## V_O–2H complex in low-density a-InGaZnO4 (5.53 g/cm³)
HSE06 hybrid DFT results
remark: a learned potential made the glass; not checked against measurements
standard deviation over sites of the lowest single-hop barrier (charge 0, H moves among the metals): 0.45 eV
standard deviation over sites of the lowest single-hop barrier (charge 0, from two H on metals to H2): 0.34 eV
standard deviation over sites of the lowest single-hop barrier (charge 0, from two H on metals to one H on metal and a hydroxyl): 0.67 eV

## hydroxylated α-cristobalite SiO2(101) (single silanols, 4.9 OH/nm²), band of the O-H stretch of weakly hydrogen-bonded OH bonded to Si (2 modes per cell) at the reacting site before the step O-H* + HfBr4 → O-HfBr3* + HBr, simulation cell of 1.6 nm²
r²SCAN+rVV10 results
remark: such values missed their lab check in r2SCAN+rVV10
harmonic wavenumber (intensity-weighted mean): 3696 cm-1
harmonic wavenumber with D in place of H: 2692 cm-1